Simulation summary

[DFT-HSE06] Be3Al2C3 [R-3m, no. 166]: calculated least direct gap = 2.77 eV
[DFT-r2SCAN] Ce2CoSe4 [Pc]: largest atomic moment = 2.29 μB, magnetisation = 0.00 T, lead of parallel spins over the best other order = -13 meV per magnetic atom